formula & symmetry & system & theory & areal density of broken bonds [per nm²] & longitudinal elastic constant normal to the plane [GPa] \\
\hline
ZrAl3 & I4/mmm & cleavage on the (001) plane, D023 structure, cut between atomic planes 2.14 Å apart, with 1 Al per cell outermost on one side and 2 Al per cell on the other & r²SCAN & 50.0 & 224 \\